Simulation summary

At the r2SCAN+rVV10 level, RuO4 adsorbed on a full inhibitor layer of butylamine (bound by BuNH2 → C4H11N*; 1.7 per nm²), less one molecule per cell, on amorphous Si3N4 with 4.3 NH2 and 4.3 NH per 100 Å² of surface (1.16 nm² periodic slab model) (remark: a better pose may have been missed; one patch of a glass that a learned potential made; the adsorbed precursor is ionized, so this holds only at about one per cell; the slab has a lower form) shows a shortest O–H distance between the molecule and the surface (O in the molecule, H in the surface) of 2.02 angstrom, a z-position of the precursor Ru relative to the top heavy atom of the undisturbed layer of -1.9 angstrom and a Bader net charge of the adsorbate of -0.43 e.